Calculated properties

1. Ta2RuNiSi2 in R3m, neutral antisite Si on the Ni sublattice, 24-atom cell, from the pure elements: DFT (LDA) (remark: doubtful: it includes the strain energy of another functional's geometry) formation energy 3.58 eV
2. NbWS3Te in Pm, neutral S vacancy (site 2 of 3), 36-atom cell, from the pure elements: r²SCAN+SOC (remark: doubtful: it includes the strain energy of another functional's geometry) formation energy 2.98 eV
3. Pt2Se3 in C2/m, neutral Se vacancy (site 2 of 3), 30-atom cell, Se-rich: r²SCAN-L (remark: doubtful: it includes the strain energy of another functional's geometry) formation energy 1.72 eV
4. YW4O12 in I4/mmm, neutral W interstitial, 34-atom cell, from the pure elements: DFT-HSE06 (remark: doubtful: it includes the strain energy of another functional's geometry) formation energy 5.80 eV